Lu$_2$Sn$_2$O$_7$ (110)/GaAs (110) stack by r2SCAN+rVV10 => ideal work of separation (W$_{sep}$) 0.745 J/m^2, shortest nearest-neighbor distance across the interface 1.84 Å, interfacial dipole energy -0.509 eV
Pd$_2$Si (10$\bar{1}$0)/BaAu$_2$O$_4$ (100) stack by r2SCAN+rVV10 (remark: this method failed a lab check: work of separation) => ideal work of separation (W$_{sep}$) 3.24 J/m^2
ZnO (11$\bar{2}$0) on a tetragonal ZrO$_2$ (100) substrate, lattice match 2 by r2SCAN+rVV10 with HSE06 band edges => valence band offset (film relative to the substrate) 1.05 eV, conduction band offset (film relative to the substrate) -2.12 eV
InS (101) on a CuAlS$_2$ (101) substrate, lattice match 2 by r2SCAN+rVV10 with HSE06 band edges => valence band offset (film relative to the substrate) 0.283 eV, conduction band offset (film relative to the substrate) -0.964 eV
Na$_2$NiSr$_6$ [Fm$\bar{3}$m] by r2SCAN (remark: the crystal is unstable) => energy released on reaction with solid magnesium 0.90 eV per Mg atom
Nb (110)/MgMoO$_4$ (110) stack by r2SCAN+rVV10 => shortest nearest-neighbor distance across the interface 2.06 Å, interfacial dipole energy 0.852 eV
Hg0.625Mg0.375Se0.0625Te0.9375/Hg0.375Mg0.625Te on CdTe(001) by HSE06+SOC => conduction band offset (second layer relative to the first layer) 0.458 eV, valence band offset (first layer relative to the second layer) 0.257 eV, calculated band gap E$_g$ of the first layer 0.703 eV, calculated band gap E$_g$ of the second layer 1.42 eV
ordered Mg$_{0.5}$Hg$_{0.5}$Se [I$\bar{4}$2d] by r2SCAN => bulk elastic modulus 49 GPa